Calculated properties

At the r²SCAN+D3(BJ) level, PtHf2S2Te2Se2 (space group Cm) shows a volume of 25.5 Å³/atom.

At the PET-OMat-S (machine-learned potential) level, Pt4Ti3PdSi2Ge2 (space group I4mm) shows a volume of 15.9 Å³/atom.